First-principles data

LaIrIn2Te (P4/mmm); r2SCAN+rVV10; magnitude of C$_Q$(Ir) 1545 MHz; frequency of the uppermost Ir NQR line 772 MHz
diamond-cubic carbon (Fd$\bar{3}$m), F$_{\mathrm{i}}$ diffusion, q = +1; r²SCAN (remark: only the highest hops were relaxed with spin polarisation; At the saddle of hop 2 the triplet is lower still, by 0.04 eV, so the defect may change its spin there); E$_m$ (along [0 1 0] and possibly other directions) 3.35 eV
AuICl$_2$ (Pnma), 197Au nuclear gamma resonance (NGR) spectrum; r2SCAN+rVV10; quadrupole splitting ΔE$_Q$ of Au -1.98 mm/s; V$_{zz}$(Au) -18.3 ×10²¹ V/m²; η$_Q$(Au) 0.38
Sr2CaWO6 (P21/c), O vacancy, site 4e at 0.27 0.73 0.45; HSE (remark: further charges may be stable); (+1/0) thermodynamic transition level below the conduction band edge 0.50 eV
Li3NpCl8 (R-3m); r2SCAN+rVV10; net magnetization 0.083 T
Cu$_2$InAlSe$_2$S$_2$ (C2); r²SCAN; root-mean-square displacement of copper atoms along a at 298 K 0.135 Å; Cu rms displacement from equilibrium along b, ⟨u_b²⟩^(1/2), at 298 K 0.129 Å; rms thermal displacement of Cu atoms parallel to c at 298 K 0.130 Å; root-mean-square displacement of indium atoms along a at 298 K 0.104 Å; In rms displacement from equilibrium along b, ⟨u_b²⟩^(1/2), at 298 K 0.103 Å; rms thermal displacement of In atoms parallel to c at 298 K 0.105 Å
ilmenite-type TiSnO$_3$, Al$_{\mathrm{Ti}}$ defect, in the growth that favours it most; r2SCAN+rVV10 with HSE06 band edges; energy of defect formation with the Fermi level at the gap centre 0.18 eV
Eu2Rh5B4 (Fmmm); r2SCAN+U; Curie point temperature 62 K
IrV$_2$Te$_6$ (C2/m); r²SCAN; V$_{zz}$(Ir) 10.9 ×10²¹ V/m²; η$_Q$(Ir) 0.22; magnitude of C$_Q$(Ir) 214 MHz; frequency of the uppermost Ir NQR line 108 MHz
Ba$_2$SrAu$_2$ (P4/mbm); r²SCAN; V$_{zz}$(Au) -2.26 ×10²¹ V/m²; η$_Q$(Au) 0.88; magnitude of C$_Q$(Au) 29.9 MHz; frequency of the uppermost Au NQR line 16.8 MHz
Sc2Zr8O19 (P-4m2), electrons; r2SCAN + spin-orbit coupling; thermopower S with 1e+18 carriers/cm³ at 900 K -557 μV K⁻¹; thermopower S with 1e+19 carriers/cm³ at 900 K -359 μV K⁻¹; thermopower S with 1e+20 carriers/cm³ at 900 K -162 μV K⁻¹
Rb$_2$As$_3$ (Fmmm), conduction-band electrons; HSE06 + spin-orbit coupling; thermopower S with 1e+18 carriers/cm³ at room temperature -563 μV K⁻¹; thermopower S with 1e+19 carriers/cm³ at room temperature -368 μV K⁻¹; thermopower S with 1e+20 carriers/cm³ at room temperature -196 μV K⁻¹; thermopower S with 1e+21 carriers/cm³ at room temperature -101 μV K⁻¹
Ba3Sn2O7 (I4/mmm), Ba on Sn's site, in the growth that favours it most; r2SCAN with HSE06 band edges (remark: further charges may be stable); formation energy (charge +2, Fermi level at VBM) 2.93 eV; formation energy (charge +1, Fermi level at VBM) 3.95 eV; formation energy (charge 0, Fermi level at VBM) 5.26 eV; formation energy (charge -1, Fermi level at VBM) 6.45 eV; formation energy (charge -2, Fermi level at VBM) 8.38 eV
ScCoIr2B (P4/mmm); r²SCAN; V$_{zz}$(Ir) -19.1 ×10²¹ V/m²; η$_Q$(Ir) 0.30; magnitude of C$_Q$(Ir) 377 MHz; frequency of the uppermost Ir NQR line 191 MHz
YMn2C2 (Fddd); r²SCAN; Weiss constant θ -106 K
ZnSb$_2$O$_6$ (zinc antimonate) (P4$_2$/mnm), Zn$_{\mathrm{i}}$ defect, in the growth that favours it most; r2SCAN with HSE06 band edges (remark: further charges may be stable); energy of defect formation with the Fermi level at the gap centre -0.59 eV